CaAu2Cd, (110) slab, ca. 7 Å thick | WC | E_vac − EF: 3.4 eV
NaCl-type CeTe(0 0 1) surface, 12.5-Å-thick slab | PBEsol | E_surf: 0.5 J/m2
eta-AuSn4(0 0 1) surface [#68], 6.7-Å-thick slab | MACE-MPA-0 (machine-learned potential) | E_surf: 0.4 J/m2
wurtzite ZnSe(10-10) surface [#186], 14.0-Å-thick slab | PBEsol | valence band maximum below the vacuum level: 5.8 eV [observed: ZnSe (F-43m): ionisation energy = 6.76 eV]
In5As2Sb3(1 0 0) surface [#119], 9.2-Å-thick slab | PBE | E_surf: 0.4 J/m2
LiSi2N3, (110) film, about 9 Å thick (on the ordered crystal's own axes), with Cu for the outermost Li | WC | valence band maximum below the vacuum level: 5.3 eV
CdZn2Se3(11-20) surface [#156], 8.3-Å-thick slab | PBE | electron affinity (EA): 4.1 eV
C16 Zr2Ni(1 0 1) surface, 8.2-Å-thick slab | PBE | E_vac − EF: 3.5 eV
GaAlSb2(11-20) surface [#156], 8.8-Å-thick slab | r2SCAN+rVV10 | electron affinity (EA): 4.0 eV
GeSi2 [#2] | PBEsol | unit cell dimension a: 3.894 Å | b: 5.504 Å | lattice constant c: 6.738 Å | mass per unit volume: 3.420 g/cc | average nearest-neighbour interatomic distance: 2.364 Å | average nearest-neighbor distance around Ge (CN = 4): 2.411 Å
post-perovskite NaMgF3 | PBEsol | unit cell dimension a: 3.002 Å | b: 10.05 Å | lattice constant c: 7.362 Å
BN [#42], neutral O interstitial (O_i), 24-atom host supercell, B-rich regime | r2SCAN (remark: doubtful: it includes the strain energy of another functional's geometry) | formation energy: 1.8 eV